| formula | space group | system | method | result |
|---|---|---|---|---|
| monoclinic MgCu2SnSe3Te | Cm, monoclinic | - | PET-OMat-S (machine-learned potential) | lowest zone-center optical phonon frequency (negative if imaginary) 48.64 cm^-1 |
| tetragonal ScSi2TaO8 | I-4m2, tetragonal | - | DFT-PBEsol | lowest zone-center optical phonon frequency (negative if imaginary) 133.4 cm^-1; average electronic part of the relative permittivity 4.379; Tr(κ_L)/3 at 300 K 14.62 W/(m·K); in-plane (⊥ c) lattice thermal conductivity at 300 K 14.10 W/(m·K); lattice thermal conductivity in the c direction at 300 K 15.67 W/(m·K); isotropic average of the lattice thermal conductivity tensor at 300 K in the absence of isotopic disorder 14.65 W/(m·K) |
| rhombohedral K3Sc2AlSb3H3 | R3, rhombohedral | - | DFT-r2SCAN | lowest zone-center optical phonon frequency (negative if imaginary) 36.11 cm^-1; average electronic part of the relative permittivity 5.905; orientationally averaged refractive index in the long-wavelength limit 2.430 |
| orthorhombic Ca2BiSb2 | Immm, orthorhombic | +2.4% (100) biaxial strain, out-of-plane dimension fixed | DFT-HSE06 | lowest zone-center optical phonon frequency (negative if imaginary) 53.49 cm^-1 |
| cubic LiTaPtZn | F-43m, cubic | - | DFT-PBEsol | lowest zone-center optical phonon frequency (negative if imaginary) 162.9 cm^-1; Tr(κ_L)/3 at 300 K 17.33 W/(m·K); isotropic average of the lattice thermal conductivity tensor at 300 K in the absence of isotopic disorder 17.98 W/(m·K) |
| Ge2BiGaTe5 | Cm | on the lattice of Ge2BiSbTe5 | DFT-r2SCAN | lowest zone-center optical phonon frequency (negative if imaginary) -100.0 cm^-1 |
| orthorhombic Cs2PdS2 | Immm, orthorhombic | - | PET-OMAD-S (machine-learned potential) | lowest zone-center optical phonon frequency (negative if imaginary) 52.58 cm^-1 |
| hexagonal Ba2Zn2SiPb | P-6m2, hexagonal | under +2.25% shear between [1-100] and [11-20] | PET-OMat-S (machine-learned potential) | lowest zone-center optical phonon frequency (negative if imaginary) 14.40 cm^-1 |